Calculated properties

Si vacancy plus 4 H near the interface of SiO₂ on Si(001), structural model 2, z = 2.7 Å into Si, with z = 0 at interface 1 by HSE06 (remark: one site in one model; shallow levels aren't counted) → stable charge across the gap of Si 0.00 e